Calculated properties

crystal, symmetry, case, method, remark, result
Sr2RuGa, R3m, -1.5% biaxial strain in the (0001) plane, DFT-r2SCAN, -, lowest optical-branch frequency at the BZ center (negative for an imaginary mode) 70.95 cm-1
HgMg2SSe2, P3m1, -, PET-MAD-S 1.6 (machine-learned potential), -, lowest optical-branch frequency at the BZ center (negative for an imaginary mode) 32.36 cm-1
MnSTe, F-43m, -, DFT-PBEsol, -, lowest optical-branch frequency at the BZ center (negative for an imaginary mode) 103.4 cm-1
CaCuIn2, Cmcm, -, DFT-PBEsol, -, lowest optical-branch frequency at the BZ center (negative for an imaginary mode) 68.36 cm-1
Ca2NiPd, Fm-3m, on the lattice of Ca2PtPd, DFT-PBEsol, -, lowest optical-branch frequency at the BZ center (negative for an imaginary mode) 75.54 cm-1
In4GaAs3Sb2, R3m, "+1.5% biaxial strain in the (11-20) plane, other dimensions held", PET-OMAD-S (machine-learned potential), -, lowest optical-branch frequency at the BZ center (negative for an imaginary mode) 27.39 cm-1
HfTaV2Ge2, P4mm, -, DFT-PBEsol, -, lowest optical-branch frequency at the BZ center (negative for an imaginary mode) 81.42 cm-1; 300 K lattice-scattering resistivity in the basal plane 20.68 uOhm cm; 300 K lattice-scattering resistivity along c 44.23 uOhm cm; electron-phonon coupling strength λ 0.314; mean free path of electrons at 300 K 7.221 nm
TiCu2, P6/mmm, -, EAM (force field), -, lowest optical-branch frequency at the BZ center (negative for an imaginary mode) -53.70 cm-1
Cr6N, P-31m, on the lattice of Cr6O, DFT-r2SCAN, doubtful, lowest optical-branch frequency at the BZ center (negative for an imaginary mode) 72.27 cm-1
WTiSiGe3, Amm2, -, PET-OMat-S (machine-learned potential), -, lowest optical-branch frequency at the BZ center (negative for an imaginary mode) 120.2 cm-1
IrPd2NiGe2, P-4m2, -, DFT-PBEsol, -, lowest optical-branch frequency at the BZ center (negative for an imaginary mode) 79.22 cm-1; 300 K lattice-scattering resistivity in the basal plane 19.06 uOhm cm; 300 K lattice-scattering resistivity along c 25.78 uOhm cm; electron-phonon coupling strength λ 0.293; mean free path of electrons at 300 K 8.325 nm
TiTa3, Immm, at 8 GPa, PET-OMAD-S (machine-learned potential), -, lowest optical-branch frequency at the BZ center (negative for an imaginary mode) 74.42 cm-1
ZrIr5P, P4/mmm, -, DFT-HSE06, -, lowest optical-branch frequency at the BZ center (negative for an imaginary mode) 108.0 cm-1
BaPtZnIn, R3m, -, DFT-r2SCAN, -, lowest optical-branch frequency at the BZ center (negative for an imaginary mode) 60.23 cm-1
In4As3Sb, R3m, -, PET-MAD-S 1.6 (machine-learned potential), -, lowest optical-branch frequency at the BZ center (negative for an imaginary mode) 32.62 cm-1
NbPdZn2, P4/mmm, -, PET-OMat-S (machine-learned potential), -, lowest optical-branch frequency at the BZ center (negative for an imaginary mode) 119.5 cm-1
NiCuAl, Imm2, -, DFT-PBEsol, -, lowest optical-branch frequency at the BZ center (negative for an imaginary mode) 180.2 cm-1; electron-phonon coupling strength λ 0.285; mean free path of electrons at 300 K 11.46 nm
Zr2Pd2Ag2InAl, P-4m2, -, DFT-PBEsol, -, lowest optical-branch frequency at the BZ center (negative for an imaginary mode) 34.26 cm-1; 300 K lattice-scattering resistivity in the basal plane 39.52 uOhm cm; 300 K lattice-scattering resistivity along c 46.49 uOhm cm; electron-phonon coupling strength λ 0.458; mean free path of electrons at 300 K 4.799 nm
LiZrAsO5, C2/c, -, DFT-HSE06, -, lowest optical-branch frequency at the BZ center (negative for an imaginary mode) -134.9 cm-1
CoAuIn4, P4/mmm, -, PET-OMat-S (machine-learned potential), -, lowest optical-branch frequency at the BZ center (negative for an imaginary mode) 65.57 cm-1
Ti3TaNb2W3Al3, Imm2, "+2% biaxial strain in the (001) plane, other dimensions held", DFT-r2SCAN, -, lowest optical-branch frequency at the BZ center (negative for an imaginary mode) 77.65 cm-1
Sc4PSe3, Pm-3m, +2% biaxial strain in the (111) plane, DFT-HSE06, -, lowest optical-branch frequency at the BZ center (negative for an imaginary mode) 79.36 cm-1
Mg2Nb2Se7, C2/m, -, DFT-r2SCAN, -, lowest optical-branch frequency at the BZ center (negative for an imaginary mode) -110.8 cm-1
TlMgBiBr6, P312, -, DFT-PBEsol, -, lowest optical-branch frequency at the BZ center (negative for an imaginary mode) 20.27 cm-1; average high-frequency dielectric constant 4.354; directionally averaged long-wavelength refractive index 2.087
NbVW2, P4/mmm, -, DFT-PBEsol, -, lowest optical-branch frequency at the BZ center (negative for an imaginary mode) 110.6 cm-1; 300 K lattice-scattering resistivity in the basal plane 5.525 uOhm cm; 300 K lattice-scattering resistivity along c 6.047 uOhm cm; electron-phonon coupling strength λ 0.309; mean free path of electrons at 300 K 12.37 nm
Ni2In, Fd-3m, -, MACE-MPA-0 (machine-learned potential), -, lowest optical-branch frequency at the BZ center (negative for an imaginary mode) 31.71 cm-1
Ge2S3, C2/m, -, r²SCAN+rVV10, -, lowest optical-branch frequency at the BZ center (negative for an imaginary mode) 62.82 cm-1
BaLa2O4, Fd-3m, -, DFT-HSE06, -, lowest optical-branch frequency at the BZ center (negative for an imaginary mode) 70.51 cm-1
KNa2BiBr6, R3, -0.8% biaxial strain in the (0001) plane, DFT-r2SCAN, -, lowest optical-branch frequency at the BZ center (negative for an imaginary mode) 42.36 cm-1
strontium hexafluoroplumbate (SrPbF6), R-3m, -, PET-MAD-S 1.6+D3(BJ) (machine-learned potential), -, lowest optical-branch frequency at the BZ center (negative for an imaginary mode) -106.8 cm-1
MnGa2Se4, I-4, -2.4% biaxial strain in the (001) plane, B3LYP, -, lowest optical-branch frequency at the BZ center (negative for an imaginary mode) 76.46 cm-1
cubic HfV2, -, on the lattice of TaV2, DFT-HSE06, -, lowest optical-branch frequency at the BZ center (negative for an imaginary mode) -99.53 cm-1